Crystal; System; Method; Remark; Result
CCCO on the (211) surface of rhodium; -; r2SCAN+rVV10//rev-vdW-DF2; "the same calculation in rev-vdW-DF2 missed its lab check; the slab's lower magnetic state isn't used"; formation energy (gas-phase references: CH4, H2O, H2) 4.17 eV
(101)-oriented alpha-cristobalite SiO2 with 4.9 Q3 Si-OH surface sites per nm²; band of the O-H stretch of hydrogen-bonded OH bonded to Si (one mode per cell) at the reacting site after the step O-HfCl3* + N2H4 → O-HfCl2(NHNH2)* + HCl (earlier: HfCl4 binds at O-H and loses Cl as HCl), cell covering 1.6 square nanometres; r2SCAN+rVV10; "such values missed their lab check in r2SCAN+rVV10; the product may have lower forms"; "ν̃_harm 3273 1/cm; harmonic vibrational frequency upon H-to-D isotopic substitution 2389 1/cm"